DFT results

InPS [P21/m]
functional: AM05
remark: doubtful: it includes the strain energy of another functional's geometry
formation energy from the elements: -0.23 eV per atom

BiNiSc2 [Amm2]
functional: HSE
formation energy from the elements: -0.56 eV per atom

MgCd2HgTe4 [P-42m]
functional: MACE-MPA-0 (machine-learned potential)
formation energy from the elements: -0.51 eV per atom

C2Nb2TaW [P3m1]
functional: PET-OMAD-S (machine-learned potential)
formation energy from the elements: -0.46 eV per atom